DFT results

[r2SCAN shifted to the HSE06 gap] Rb₄CuHg₃F₁₂ [I4/mmm]: static index of refraction (electronic only) = 1.61, clamped-ion dielectric permittivity ε(∞) = 2.60, refractive index at 589 nm = 1.65, long-wavelength Δn = 0.023, birefringence at a wavelength of 589 nm = 0.038, ν_d = 21
[r2SCAN+rVV10 shifted to the HSE06 gap] Sr₄Sn₂Se₉ [Pbam]: static index of refraction (electronic only) = 2.64, clamped-ion dielectric permittivity ε(∞) = 6.95, refractive index at 589 nm = 3.16, long-wavelength Δn = 0.255, birefringence at a wavelength of 589 nm = 0.636, direct optical absorption onset E_onset at 1 μm⁻¹ = 1.87 eV